Simulation summary

According to r2SCAN-D4/SMD//B3LYP-D4, the aqueous cleavage of the Si-Si bond of SiH2(OH)-SiH2CH3 (a cluster model of carbon-doped silicon) by HF (3 further explicit waters, etchant at 1 mol/L, associative path) (remark: this method missed its lab check; in ωB97M-V/SMD it lies below a neighboring minimum, so is no barrier from that side) has a relative Gibbs free energy of TS1 (Si-F bond forming and 2 H transfers, 25 °C, separated reactants set to zero) of 50.7 kJ/mol.
According to HSE06 on r2SCAN geometries, an O atom (bonded to 2 In and 1 Zn; to 2 In and 2 Zn without the defect; 3.34 Å from the defect) at an O vacancy holding two H (charge 0; as two H on metals; the missing O was bonded to 4 In; nearest metals In at 1.9 Å, In at 2.4 Å, In at 2.6 Å, In at 3.5 Å and In at 3.6 Å) in amorphous indium gallium zinc oxide with an atomic ratio of In:Ga:Zn = 2:1:1 (remark: such values missed their lab check; a learned potential made the glass; includes a lasting rearrangement of the glass) has a C_Q(¹⁷O) of 4.79 MHz.
At the DD-PBE0 on HSE06 geometries level, Mg on Si's site in 4H-SiC (P63mc) (4H polytype, charge 0, spin 1, on the quasi-cubic site of Si, about Cs symmetry, nucleus: Si with 4 C at 1.86 to 1.90 Å, 1.86 Å from the atom with the most spin) (remark: the isotropic part lacks core polarization) shows a ²⁹Si isotropic hyperfine coupling constant of 12.7 MHz and an anisotropic ²⁹Si hyperfine constant b (A∥ = a + 2b) of 0.09 MHz.
According to RPBE ΔSCF on r2SCAN+rVV10 geometries, a Ga atom (bonded to 3 Cl, and to 3 Ru of the surface) of intact adsorbed GaCl3 on uncovered (0001) face of ruthenium (areal coverage of 0.99 per square nanometer) (remark: its lab check passed, but had no case like this; its calibration, in a metal, may not carry over; at best metastable, as a reacted form is lower) has a Ga 2p3/2 core-level binding energy (CLBE, Fermi-level reference, aligned to one measured peak) of 1117.28 eV.
At the CCSD(T)//ωB97X-D3(BJ) level, the CH$_2$BrCH$_2$ + H⁺ + 2e⁻ channel in the electron ionization of gas-phase C$_2$H$_5$Br (parent molecule: bromoethane) shows a thermochemical onset at 0 K of 17.83 eV.
At the optB88-vdW//rev-vdW-DF2 level, the reaction Ti(N(CH3)2)4(g) + 3 Al(CH3)3(g) + 5/2 H2(g) → Al3Ti(s) + 4 CH3NCH2(g) + 9 CH4(g) (remark: this method missed its lab check, putting depositions too far uphill) shows a reaction energy (electronic) of -0.35 eV, a reaction free energy at 200 °C with each gas at 1 bar of -3.59 eV, a reaction free energy at 300 °C with each gas at 1 bar of -4.28 eV and a reaction free energy at 400 °C with each gas at 1 bar of -4.95 eV.
At the HSE06 ΔSCF on r2SCAN+rVV10 geometries level, a C atom (in a molecule with no bond to the surface; bonded to 2 H, O and C; C-O 1.44 Å, C-C 1.51 Å) of intact adsorbed (3-aminopropyl)triethoxysilane on amorphous SiO$_2$ surface at a coverage of 4.1 OH per nm² (areal coverage of 0.69 per square nanometer) (remark: its lab check passed, but had no case like this; one small patch, and a learned potential made the glass; the surface is metastable, as it has a lower form) shows a C 1s core ionization energy (relative to the vacuum level of the surface with no adsorbate, calibrated using one experimental peak) of 291.95 eV.
At the r2SCAN+rVV10 level, atomic H adsorbed on W(110), with half a layer of O in threefold hollows (2×1) (surface concentration 0.88E14 cm-2) shows a shortest bond from adsorbate H to surface W of 1.86 angstrom.